Calculated properties

wurtzite aluminum nitride, $\mathrm{Si_{Al}}$-$\mathrm{Ca_{Al}}$ associate, charge 0, atom: N with 1 Si at 1.71 Å, 2 Al at 1.87 to 1.89 Å and 1 Ca at 2.23 Å, 1.7 Å from the defect by HSE06 ΔSCF on r2SCAN geometries (remark: such values missed their lab check) => ΔE$_{B}$(N 1s) relative to the perfect crystal -0.12 eV
(0001)-oriented α-Al$_{2}$O$_{3}$ with a hydroxylated surface (15.3 bridging OH sites/nm²), band of the symmetric Al-O stretch of O bonded to three Al (mixed with the rock of CH3 bonded to Al; one mode per cell) at the reacting site after the step O-SiMe3* + AlMe3 → O-AlMe2* + SiMe4 (earlier: SiMe3(NMe2) binds at O-H and loses NMe2 as HNMe2), 1.4 nm² cell by rev-vdW-DF2 (remark: the product may have lower forms) => ⟨d⟩ of the stretching bonds 1.816 Å
gaseous ZrCl4(NMe3), name: tetrachloro(trimethylamine)zirconium by G0W0@ωB97X-D3(BJ)//ωB97X-D3(BJ) (remark: not checked against measurements) => binding energy of the occupied level numbered 7 from the HOMO, degenerate sets counted once 13.3 eV, binding energy of the occupied level numbered 8 from the HOMO, degenerate sets counted once 14.0 eV, binding energy of the occupied level numbered 9 from the HOMO, degenerate sets counted once 14.3 eV, binding energy of the occupied level numbered 10 from the HOMO, degenerate sets counted once 15.1 eV, binding energy of the occupied level numbered 11 from the HOMO, degenerate sets counted once 17.0 eV, binding energy of the occupied level numbered 12 from the HOMO, degenerate sets counted once 17.5 eV
Σ59 (553)[1-10] symmetric tilt grain boundary in rock-salt TiN by RPBE (remark: not checked against measurements) => excess energy of the grain boundary per unit area 2.094 J/m2
Ti2AlC [P63/mmc], N trapped at a vacancy of Ti, N next to 2 Al and 2 Ti, one Al atom moved from its own site to a site of Ti, including the vacancy's formation, N taken from N2 gas, removed Ti referred to the pure element by r2SCAN+rVV10 on rescaled r2SCAN geometries (remark: not checked against measurements) => heat of solution without zero-point correction 2.90 eV, impurity solution energy after r2SCAN zero-point correction 2.90 eV
amorphous indium zinc oxide with an atomic In:Zn ratio of 1:5, In atom (with a share of the trapped electrons; neighbours O at 2.16, 2.18, 2.18 and 2.29 Å; nearest metal Zn at 2.65 Å; 2.1 Å from the defect) at an O vacancy holding one H (charge -1; as H on metal; the missing O was bonded to 1 In and 3 Zn; nearest metals Zn at 1.6 Å, Zn at 1.9 Å, In at 2.1 Å, Zn at 2.5 Å and Zn at 3.1 Å) by r2SCAN ΔSCF (remark: not checked against measurements; a learned potential made the glass; it may ionize in a larger cell; metals trap two of the electrons, and in HSE06 such forms are almost never as stable as charge +1; without the cell's charged background, about 0.2 eV higher per unit of positive charge) => In 3d chemical shift in binding energy, referenced to the average of all In sites in the defect-free film -0.64 eV
second transition state in the aqueous cleavage of the Si-Si bond of SiHF2-SiH3 (a cluster model of silicon) by HF with H3O⁺, 3 further explicit waters, etchant at 1 mol/L, its parts already together, associative path; at this point: Si-Si breaks and H transfer by ωB97M-V/SMD//B3LYP-D4 => Wiberg bond index (WBI) for the Si-Si bond to the departing group 0.33, IAO atomic charge at the Si centre 1.72 e, IAO charge on the leaving Si -0.13 e
MgZn$_{7}$Se$_{8}$ (magnesium zinc selenide) [F$\bar{4}$3m], $\mathrm{Pb_{Zn}}$ defect, an ordered alloy, on the 4b site with 4 Se neighbours at a mean 2.47 Å by hybrid DFT (HSE06) => 0–0 transition energy for electron capture starting from charge state +1 1.49 eV, d$_{FC}$ (electron capture, initial charge state +1) 0.31 eV, average phonon energy ⟨ħω⟩ for electron trapping at a defect of charge +1 24 meV, S (Huang–Rhys, lower bound) for e⁻ capture at q = +1 13.3, classical barrier for nonradiative electron capture in the +1 charge state 1.10 eV, luminescence band maximum for radiative capture of an electron by the defect with charge +1 1.18 eV
amorphous indium zinc oxide with an atomic In:Zn ratio of 1:3, Zn atom (neighbours O at 1.95, 1.97 and 1.97 Å; H at 1.70 Å; nearest metal Zn at 2.66 Å; 1.7 Å from the defect) at an O vacancy with one H 2.4 Å away (charge -1; as H on metal; the missing O was bonded to 1 In and 3 Zn; the metals nearest to the vacant site are In at 1.7 Å, Zn at 1.8 Å, Zn at 2.0 Å, Zn at 2.3 Å and In at 3.3 Å) by r2SCAN ΔSCF (remark: not checked against measurements; a learned potential made the glass; it may ionize in a larger cell; metals trap two of the electrons, and in HSE06 such forms are almost never as stable as charge +1; without the cell's charged background, about 0.2 eV higher per unit of positive charge) => Zn 2p chemical shift in binding energy, referenced to the average of all Zn sites in the defect-free film -0.29 eV
clean β-Ga$_{2}$O$_{3}$(010) slab, ordered monolayer of the phosphonic acid C6H7O3P (R-PO(OH)2 → RPO3H* + H*, R = phenyl, H* on a surface anion), 2.91 molecules per nm², 2 per cell by rev-vdW-DF2 (remark: protons moved, so the layer isn't quite the equation's product; includes a rearrangement of the surface) => mean count of surface attachment bonds 2.5 per molecule, mean bonding distance between oxygen in the molecule and gallium in the surface 1.99 Å
bare monoclinic HfO2(001), surface Hf atom (bonded to 5 O and H; 0.9 Å below the adsorbate-free surface's top heavy atom) beside intact adsorbed GeH4, coverage 0.95 per nm² by r2SCAN on r2SCAN+rVV10 geometries (remark: the surface is metastable, as it has a lower form; at best metastable, as a reacted form is lower) => Q$_{Bader}$ of Hf (ground state) 2.57 e, q$_{Bader}$(Hf) with the core hole (hole charge included) 2.69 e
MoO$_{2}$(acac)2* → MoO(acac)2* + O* on Mo(321), H precoverage 7.8 nm⁻², 1.67 nm² cell, acac: acetylacetonate by optB88-vdW//rev-vdW-DF2 (remark: the same calculation in rev-vdW-DF2 missed its lab check on clean surfaces' barriers; the barrier may be far too high, as the path may not begin at the reactant's lowest pose; the clean surface was searched harder than the layer; no saddle was found on the path) => E$_{max}$(covered) − E$_{max}$(clean) along the proposed path, each referenced to the gas 1.28 eV
monoclinic zirconia [P2$_{1}$/c], $\mathrm{Sr_{Zr}}$-$\mathrm{N_{O}}$ associate, charge +3, on the O site with 3 Zr at 2.05 to 2.16 Å by DFT (r2SCAN) (remark: such values missed their lab check) => defect-induced change in the 1s binding energy of one oxygen atom 5.5 Å from the center of the defect (initial-state model, relative to the perfect crystal) 0.73 eV, defect-induced change in the 1s binding energy of one oxygen atom 5.6 Å from the center of the defect (initial-state model, relative to the perfect crystal) 0.95 eV
(2×1)-reconstructed Si(100) surface with one H per dimer atom, to which 0.8 HF per nm² are then added, recoil ejection of H from the surface, kick along the outward normal to the H atom, which has 1 H-Si bond to the surface and lies 0.01 Å below the highest atom, 1.18 nm² cell at 0 K, one trajectory after a recoil of 3.705 eV by r2SCAN molecular dynamics => magnetization integrated over the atomic spheres of the H at 2.13 fs 0.00 μB, magnetization integrated over the atomic spheres of the H at 4.93 fs 0.00 μB, magnetization integrated over the atomic spheres of the H at 9.13 fs 0.32 μB, magnetization integrated over the atomic spheres of the H at 15.16 fs 0.36 μB
amorphous Ta2O5 with 4.7 OH per nm², etch step *Ta + *OH + HBr(g) → *Ta-Br + H2O(g) (HBr turning OH into H2O), at a site with one Ta that starts bonded to O at 1.86, O at 1.90, O at 1.93, O at 1.97, O at 2.16 and O at 2.17 Å, 1.27 nm² cell by r2SCAN+rVV10 (remark: one patch of a glass that a learned potential made; the surface is metastable, as it has a lower form) => calculated band gap of the thin slab before the reaction step, including surface states 3.73 eV, calculated HOMO–LUMO gap of the thin slab after the step (including surface states, any gaseous product removed) 3.71 eV
a-Si$_{3}$N$_{4}$ surface model with 4.3 NH$_{2}$ sites and 4.3 NH sites per nm², etch step (*N)2(*NH)Si(NH2) + HF(g) + NH3(g) → (*N)2SiF(NH2)···*NH2 + NH3(g) (HF adding across the Si-N back bond (to *NH), with NH3 as the proton's relay), at the Si that starts bonded to N at 1.71, N at 1.71, N at 1.81 and N at 1.85 Å, 1.16 nm² cell by r2SCAN+rVV10 (remark: not checked against measurements; a proton is already shared or passed in the adsorbed state; one patch of a glass that a learned potential made; one site of one small amorphous model; the surface is metastable, as it has a lower form) => ΔE$_{ads}$ of the co-adsorbed reactant pair (negative if favorable) -1.60 eV
PZT 50/50 [R3m], $\mathrm{Mn_{Zr}}$ defect by r2SCAN with HSE06 band edges (remark: a charge may not be stable; a further charge may be stable; this method missed its lab check) => highest stable charge q 3 e
barium zirconate [Pm$\bar{3}$m], cubic perovskite structure, in tension along [100], other stresses relaxed by DFT (r2SCAN) (remark: past the first instability in r2SCAN) => frequency of the softest non-translational phonon mode in a small supercell under 5% tensile strain (negative values denote imaginary modes) -3.71 THz, frequency of the softest non-translational phonon mode in a small supercell under 10% tensile strain (negative values denote imaginary modes) -7.33 THz, frequency of the softest non-translational phonon mode in a small supercell under 17.5% tensile strain (negative values denote imaginary modes) -9.45 THz
amorphous mixed oxide of indium, gallium and zinc in the atomic proportions 1:4:1, O atom (bonded to 1 In, 1 Ga and 2 Zn; 2.65 Å from the defect) at an O vacancy with one H 2.0 Å away (charge -1; as H on metal; the missing O was bonded to 1 In and 2 Ga; the metals nearest to the vacant site are Ga at 1.5 Å, In at 1.6 Å, Ga at 2.3 Å, Ga at 3.3 Å and Zn at 3.6 Å) by LAK on r2SCAN geometries (remark: such values missed their lab check; a learned potential made the glass; metals trap two of the electrons, and in HSE06 such forms are almost never as stable as charge +1) => ¹⁷O quadrupolar coupling constant C_Q 2.19 MHz
pristine Ru(0001), C atom (bonded to O and Co, and to 2 Ru of the surface) of intact adsorbed Co(CO)3(NO), coverage 0.99 per nm² by r2SCAN+rVV10 (remark: partly dissociated, with a bond stretched by over 18%) => C-O bond distance 1.21 Å, C-Co bond distance 1.87 Å, shortest adsorbate–surface C–Ru distance 2.04 Å, maximum C–Ru bond distance to the substrate 2.43 Å, vertical distance above the highest heavy atom of the adsorbate-free surface 1.8 Å
bixbyite indium oxide, $\mathrm{Va_{In}}$-$\mathrm{N_{O}}$ associate, on the In site with 6 O neighbours at a mean 2.19 Å, net spin 1 μB at charge +3 and 0 μB at charge +2 by HISS (remark: it has rearranged away from the named sites; one charge is never the lowest (negative U); the same atoms are lower as another defect; such values missed their lab check) => lattice relaxation energy in charge state +3, starting from the relaxed structure of charge state +2 1.18 eV, Huang–Rhys factor for lattice relaxation after the charge-state change +2 → +3, evaluated in charge state +3 37, 1D effective phonon energy ħΩ, charge +3, +3/+2 CCD 28 meV, lattice relaxation energy in charge state +2, starting from the relaxed structure of charge state +3 1.25 eV, Huang–Rhys factor for lattice relaxation after the charge-state change +3 → +2, evaluated in charge state +2 36, 1D effective phonon energy ħΩ, charge +2, +3/+2 CCD 31 meV
Mo3Si [Pm-3n], Au migration by the vacancy mechanism, on Mo's site, paired with a vacancy of Mo by DFT (r2SCAN) => q$_{Bader}$(Au) at the transition state -0.97 e, μ(Au) at the transition state 0 μB, transition-state relaxation volume 0.9 Å3, minimum Au-Si distance at the transition state 2.51 Å, minimum Au-Mo distance at the transition state 2.61 Å
Al$_{7}$BN$_{8}$ [Cm], $\mathrm{K_{i}}$ defect, an ordered alloy by DD-RSH-CAM (remark: a lower state may be missing; the guest may have taken a host atom's site; the carriers may be the host's own; this method missed its lab check on levels) => zero-phonon transition energy for hole capture by the q = 0 defect 4.28 eV, relaxation energy for hole capture in charge state 0 1.62 eV, PL band maximum ħω_max for radiative capture of a VBM hole in charge state 0 2.65 eV, emission linewidth at room temperature for hole capture by the 0 charge state 0.88 eV
gaseous BMe2Cl, name: chlorodimethylborane by binary-encounter-Bethe (BEB) theory on G0W0 levels//ωB97X-D3(BJ) (remark: not checked against measurements) => total electron impact ionisation cross-section at 12 eV 0.111 Å², total electron impact ionisation cross-section at 15 eV 1.17 Å², total electron impact ionisation cross-section at 20 eV 4.03 Å², total electron impact ionisation cross-section at 30 eV 7.99 Å², total electron impact ionisation cross-section at 50 eV 11.1 Å², total electron impact ionisation cross-section at 70 eV 11.6 Å²
otherwise clean silicon(001) with the 2×1 reconstruction, reaction F* + H* → HF(g) (recombinative desorption) at neighbouring atoms of two dimers in one row (Si-F and Ge-H), 2.36 nm² cell by r2SCAN+rVV10 (remark: the reference surface relaxed to a lower form) => change in outward dipole moment per cell from the initial surface to the transition state 0.09 e Å, transition-state Hirshfeld charge of the reacting silicon atom 0.14 e, transition-state Hirshfeld charge of the reacting germanium atom -0.07 e, transition-state Hirshfeld charge of the reacting fluorine atom -0.09 e, transition-state Hirshfeld charge of the reacting hydrogen atom 0.10 e, outward dipole moment change Δμ per cell after the reaction step, relative to the surface before it, excluding any gas-phase product 0.05 e Å
one N atom on free-standing graphene with a divacancy whose 4 rim atoms each carry one H, at the transition state for passing through by r2SCAN+rVV10 => harmonic frequency of the adsorbate's highest mode (frozen substrate) 757 cm⁻¹, guest harmonic frequency ω (mode 2 in descending order, sheet held rigid) 419 cm⁻¹, 3rd highest normal-mode wavenumber of the guest with the substrate frozen, imaginary modes negative -240 cm⁻¹
α-quartz germanium dioxide, $\mathrm{Mg_{Ge}}$ defect, net spin 4 μB at charge +2 and 3 μB at charge +1, in a metastable form at charge +2 and +1 by HISS (remark: the same atoms are lower as another defect) => total mass-weighted distortion ΔQ (+2/+1) 3.23 amu^½ Å, largest atom displacement on changing charge state, +2/+1 0.26 Å
reaction iPr-amd* → CH3CH(CH3)NC(CH3)NC(CH3)CH3* + H* on Al-terminated NiAl(100), iPr-amd: N,N'-diisopropylacetamidinate by rev-vdW-DF2 (remark: not checked against measurements) => reaction energy for separately adsorbed reactants and products -0.14 eV
reactant-side complex (gas-phase ligand exchange, ZnCl$_{2}$ + SiH$_{2}$I$_{2}$ → ZnClI + SiH$_{2}$ClI), singlet by ωB97M-V//ωB97X-D3(BJ) (remark: not checked against measurements) => H$_{rel}$ (298 K, separated reactants as zero) -28.2 kJ mol⁻¹
silicon carbide [P6$_{3}$mc], boron interstitial at the 90-degree Si-core basal-plane Shockley partial, 4H polytype, Burgers vector 1/3⟨1-100⟩, line along ⟨11-20⟩, glide plane (0001), core structure: glide set, with the double-period reconstruction, one defect per 12.3 Å of line by HSE06 on r2SCAN geometries (remark: the same calculation in r2SCAN missed its lab check in Si; the clean core has a lower form, which was corrected for; the core shifts or is rebuilt, so it depends on the defects' spacing) => binding energy to the dislocation (positive = attractive) at a Fermi level 0.6 eV above the VBM 1.81 eV, binding energy to the dislocation (positive = attractive) at a Fermi level 2.91 eV above the VBM 4.12 eV
interstitial Ru in amorphous WO$_{3}$, charge +3, mean over cells by DD-PBE0 on r2SCAN geometries (remark: not checked against measurements; a learned potential made the glass; a lower path may be missing; the glass settles at the lowest site, which raises the barrier) => migration barrier over 10 Å from the lowest-energy site 2.59 eV
H_i in a-In-Ga-Sn-O (In:Ga:Sn = 4:1:1), 155-atom sample no. 4 by hybrid DFT (HSE06) (remark: a learned potential made the glass; not checked against measurements; the RPA puts such levels lower in energy) => E$_{CBM}$ − ε(+1/-1) for the lowest-energy site at each q (hydride only at q = -1) -1.30 eV, +1/-1 transition level depth below the conduction band edge, from the global-minimum site of each charge state -1.08 eV